DFT results

| crystal | space group | system | expt. | method | remark | calculated bandgap [eV] |
|---|---|---|---|---|---|---|
| In2S (diindium sulfide) | Cmcm | (001) in-plane biaxial strain of -1.5% | - | PBEsol | - | 0.00 |
| TiSiC2 | P-4m2 | uniaxial strain ε = -2% along [001] | - | mTASK | - | 0.91 |
| VW3N4 | Amm2 | - | - | PBEsol+DMFT | - | 0.00 |
| B2NP | Pmn21 | at 6 GPa | - | PBE0 | - | 1.89 |
| Zr3RhNi2 | P4/mmm | - | - | HSE06 | - | 0.00 |
| TiRu2In | Fm-3m | - | - | HSE06 | - | 0.00 |
| Li3In | Fm-3m | P = 3 GPa | - | HSE06 | - | 0.00 |
| rhombohedral graphite (C) | R-3m | -2.4% biaxial strain in the (0001) plane | unstrained C (diamond, Fd-3m): band gap = 5.33 eV | SCAN+rVV10 | - | 0.00 |
| VTi2SiC4 | P3m1 | using the WTi2SiC4 cell parameters | - | PBEsol | - | 0.00 |
| HfV2Al3In | Fmm2 | - | - | HSE06 | - | 0.00 |
| ordered Sn0.5Ge0.5 | P63mc | uniaxial strain ε = +0.5% along [0001] | - | PBEsol+SOC | - | 0.00 |
| TaPO5 | P4/nmm | P = 20 GPa | - | LAK | - | 4.61 |
| Pt2CuAl3 | P-3m1 | - | - | HSE06 | - | 0.00 |
| TiWSe2Te2 | P3m1 | using the NbWSe2Te2 cell parameters | - | r2SCAN | - | 0.00 |
| Cs2SnBrCl3I2 | Fmm2 | - | - | BEEF-vdW | - | 1.18 |
| Ba2AlTaO6 (barium aluminum tantalate) | Fm-3m | ε = +1.5% along [001], all other strain components zero | - | WC | - | 3.53 |
| InSbSSe2 | P3m1 | - | - | rVV10 | - | 0.32 |
| ordered In0.5Al0.5Au | P4/mmm | - | - | HSE06 | - | 0.00 |
| orthorhombic barium silicide | Pnma | - | band gap = 1.3 eV (orthorhombic, BaSi2 type, 300 K, indirect; one of two listed values) | HISS | - | 1.45 |
| Zr2NbC2N | P-3m1 | - | - | HSE06 | - | 0.00 |
| WAg2Cu | I4/mmm | - | - | HSE06 | - | 0.00 |
| SnPb3Se2Te2 | Fmm2 | - | - | MGGAC | - | 0.44 |
| Co3Al | Fm-3m | - | - | r2SCAN+rVV10 | - | 0.00 |
| Ag2CdGeS2Se2 | Fmm2 | - | - | PBEsol | doubtful: the gap is so narrow that the bands may be crossed or inverted | 0.04 |